Crystal & Case & Functional & Remark & Result \\
\hline
Si-terminated bare CoSi$_2$(111) surface (outermost trilayer Si-Co-Si) & Ti atom (bonded to 4 Cl, and to Co and 2 Si of the surface) of intact adsorbed TiCl4, coverage 0.91 × 10¹⁴ cm⁻² & RPBE ΔSCF on r2SCAN+rVV10 geometries & its lab check passed, but had no case like this; its calibration, in a metal, may not carry over; at best metastable, as a reacted form is lower; less sure for a transition metal in a compound & Ti 2p3/2 core-electron binding energy (CEBE) from E$_F$ on a scale anchored to one measured line 455.21 eV \\
dissociative attachment process e + CF$_3$CF$_2$CH$_3$ → F⁻ + CH$_3$CF$_2$CF$_2$ in the gas phase & parent molecule: 1,1,1,2,2-pentafluoropropane & B2GP-PLYP-D3(BJ)//ωB97X-D3(BJ) & not checked against measurements & thermochemical threshold at 0 K 1.93 eV \\
hydroxylated α-Al2O3(0001), with 15.3 bridging OH per nm² & ordered monolayer of the aminosilane C12H29NSi (O-H* + R-SiMe2(NMe2) → O-SiMe2R* + HNMe2, R = octyl), 2.56 molecules per nm², 2 per cell & rev-vdW-DF2 & this kind of calculation missed its lab check; such changes were mostly too negative & ΔΦ (vacuum level shift, no band bending) 0.32 eV \\
bare AlN(10-10) & recoil ejection of N from the surface, kick along the outward normal to the N atom, which has 4 N-Al bonds to the surface and lies 0.84 Å below the highest atom, 0.93 nm² cell at 0 K, one trajectory after a recoil of 12.51 eV & r2SCAN molecular dynamics & - & normal component of the N kinetic energy after 4.18 fs 11.26 eV; normal component of the N kinetic energy after 8.67 fs 9.40 eV; normal component of the N kinetic energy after 12.77 fs 7.39 eV; normal component of the N kinetic energy after 18.54 fs 5.28 eV; normal component of the N kinetic energy after 25.34 fs 3.61 eV; normal component of the N kinetic energy after 32.28 fs 2.31 eV \\